Formula	Space group	Functional	Result
Sr<sub>3</sub>LaMn<sub>2</sub>Ti<sub>2</sub>O<sub>12</sub>	P1, No. 1	r²SCAN+U	Pugh's ductility index (B/G) 1.86; longitudinal elastic wave velocity (v<sub>l</sub>) 7.32 km s⁻¹; S-wave velocity V<sub>S</sub> 4.10 km s⁻¹; average acoustic velocity 4.56 km s⁻¹; θ<sub>D</sub> 598 K; minimum lattice thermal conductivity κ<sub>min</sub> 1.7 W m-1 K-1
Rb<sub>3</sub>CoAg<sub>2</sub>H<sub>9</sub>	R-3m, No. 166	r2SCAN meta-GGA	spontaneous magnetization 0.053 T; P(E<sub>F</sub>) -48 %